[HSE06 ΔSCF on r2SCAN+rVV10 geometries] amorphous SiO₂ surface with OH at an areal density of 4.1 nm⁻², Si atom (in a molecule with no bond to the surface; bonded to O and 3 C) of intact adsorbed SiMe3(OMe), 0.69 nm⁻² coverage (remark: its lab check passed, but had no case like this; one small patch, and a learned potential made the glass; the surface is metastable, as it has a lower form): E_B(Si 2p3/2) (adsorbate-free surface E_vac = 0, calibrated to one experimental line) = 106.13 eV, ΔE_B(Si 2p3/2) relative to the substrate line = -2.78 eV
[ωB97X-D3(BJ)] gaseous SiF2(OEt)⁻, singlet, anion of: ethoxodifluorosilicon: Hirshfeld partial charge on silicon = -0.03 e, Hirshfeld charge on each F atom = -0.30 e, Hirshfeld charge on the ethoxy ligand = -0.36 e
[rev-vdW-DF2//r2SCAN+rVV10] bare Ru(0001) surface, reaction HfCp2Cl2 → C10H9Cl2Hf* + H* (by C-H scission; HfCp2Cl2 = dichlorobis(cyclopentadienyl)hafnium) at a full inhibitor layer of aniline (bound by aniline → C6H6N* + ½ H2; 1.9 per nm²), 1.57 nm² supercell (remark: not checked against measurements): TS energy relative to separated reactants = -0.28 eV, activation barrier from the adsorbed state = 0.54 eV, shift of the transition-state energy by the inhibitor, inhibited less uninhibited surface, each at its best site = 1.32 eV, reaction energy before product desorption, relative to the separated reactants = -0.76 eV
[r2SCAN ΔSCF] diamond cubic Si, defect pair of a native Si interstitial and a Bi substitutional (Siᵢ–Bi(Si)), charge -1, atom: Bi with 7 Si at 2.52 to 3.24 Å, part of the defect (remark: such values missed their lab check, which had only other elements; one k-point can split like atoms by about 0.3 eV; the frozen core may make Bi's shifts too large): Bi 4f BE shift referenced to the bismuth-on-silicon defect with charge +1 = -1.80 eV, initial-state Bi 4f binding-energy shift with respect to the Bi_Si defect with charge +1 = -1.42 eV, final-state contribution to the Bi 4f core-level shift relative to Bi on the Si site in charge state +1 = -0.38 eV
[HSE06] C [Fd-3m], La on C's site, with the pure elements as reservoirs (remark: not converged with the cell's size; a hybrid suits this metal reservoir poorly; not checked against measurements): defect formation energy at mid-gap = 20.72 eV, lowest-formation-energy charge state at midgap = 0.00 e, E_form at the VBM (q = +2) = 18.55 eV, E_form at the VBM (q = +1) = 18.58 eV, E_form at the VBM (q = 0) = 20.72 eV, E_form at the VBM (q = -1) = 23.48 eV
[r2SCAN] alpha-Al₂O₃ [#167], defect pair of the H interstitial and Cl incorporated on the O sublattice (Hᵢ–Cl(O)), charge +2, C1 symmetry, local vibrational mode: the 3rd highest of 3, a bend or wag of H across its bond to O: ν_harm = 970 cm^-1, ¹⁸O-labelled mode wavenumber in the harmonic approximation (label replacing one ¹⁶O at 0.99 Å from the H of the defect) = 966 cm^-1
[r2SCAN] amorphous 4:1:1 indium-gallium-zinc oxide, O atom (bonded to 4 In; 2.75 Å from the defect) at an O vacancy holding one H (charge +1; as H on metal; the missing O was bonded to 3 In and 1 Zn; nearest metals Zn at 1.9 Å, In at 2.1 Å, In at 2.2 Å, In at 2.4 Å and In at 3.6 Å) (remark: such values missed their lab check; a learned potential made the glass): ¹⁷O C_Q = 1.71 MHz, asymmetry parameter of the nuclear quadrupole interaction = 0.43
[ωB97M-V//ωB97X-D3(BJ)] gaseous Pt(CO)(NH3), name: ammine(carbonyl)platinum (remark: not checked against measurements): EA_ad = 0.26 eV
[DD-r2SCAN] zincblende Si₀.₅Ge₀.₅ [#216], defect pair of a vacant Si site and C incorporated on the Si sublattice (Va(Si)–C(Si)), atomically ordered alloy, net magnetization 0 μB/cell (q = 0), 1 μB/cell (q = -1) (remark: the same atoms are lower as another defect; the spin is unsure; a lower electronic state was found; such values missed their lab check): E_em for electron capture at q = 0 (vertical, if radiative) = 0.58 eV, Franck-Condon photoionization energy for electron release from charge -1 = 0.93 eV, classical (Franck-Condon) emission energy for radiative hole capture at charge -1 = 0.16 eV, vertical photoionisation energy for hole release from charge state 0 = 0.52 eV
[r2SCAN] pyrite-type PtSb₂, cell and coordinates from the r²SCAN meta-GGA (remark: its Fermi surface is small, so slight doping could change this greatly; it has a gap, or nearly one, in some functional, so may be no metal): resistivity–mean free path product, constant-λ approximation = 628 ×10⁻¹⁶ Ω m²
[PBE0-D3(BJ)] gas-phase reaction Mo(CO)5(N2) → Mo(CO)4(N2) + CO (remark: this method missed its lab check): bond dissociation enthalpy at 298 K = 165.3 kJ mol⁻¹, ΔS_rxn at 298 K and 1 bar = 164 J/(mol K)
[rev-vdW-DF2] bare m-HfO₂(001) surface, ordered monolayer of the amine C8H19N (R-NH2 → RNH2*, R = octyl), grafting density 2.53 molecules/nm², 2 per simulation cell (remark: this kind of calculation missed its lab check; includes a rearrangement of the surface): ML thickness (top atom of uncoated substrate to top atom of film, leaving out H) = 5.8 Å
[rev-vdW-DF2] the reaction CHCC* → CH* + C2* on Si-terminated CoSi2(111) precovered with 16.1 Si per nm², 1.12 nm² cell (remark: this method missed its lab check on clean surfaces' barriers; the barrier may be too high, as the path starts above the reactants' lowest state; the surface itself rearranges; the products may have a lower form, or attract): reverse barrier referenced to the products adsorbed separately = 0.70 eV
[r2SCAN + a Boltzmann size-effect model] cubic Cu₂LiGe [#225], (001) surface orientation, in-plane transport direction orthogonal to [110], no grain boundaries, purely diffuse surface scattering (remark: not checked against measurements; its bulk resistivity comes from a calculation that missed its lab check): electrical resistivity at T = 295 K for a square cross-section interconnect line with 5 nm width = 26.3 μΩ-cm, electrical resistivity at T = 295 K for a square cross-section interconnect line with 10 nm width = 16.6 μΩ-cm, electrical resistivity at T = 295 K for a square cross-section interconnect line with 20 nm width = 11.6 μΩ-cm
[transition-state theory with Eckart tunneling on ωB97M-V//ωB97X-D3(BJ)] the gas-phase ligand exchange HfCl4 + Al(C2H5)3 → Hf(C2H5)Cl3 + Al(C2H5)2Cl (remark: not checked against measurements; a lower saddle may exist; overstated, as the saddle lies below the reactants): decadic logarithm of the fraction of reactive collisions in the infinite-pressure limit at 100 °C = -3.3, decadic logarithm of the fraction of reactive collisions in the infinite-pressure limit at 200 °C = -3.9, decadic logarithm of the fraction of reactive collisions in the infinite-pressure limit at 300 °C = -4.2, decadic logarithm of the fraction of reactive collisions in the infinite-pressure limit at 400 °C = -4.4
[ωB97M-V//ωB97X-D3(BJ)] gas-phase ion-pair formation e⁻ + RuCpCl(CO)2 → RuCp(CO)2⁺ + Cl⁻ + e⁻ (remark: not checked against measurements): thermodynamic threshold energy at 0 K = 6.57 eV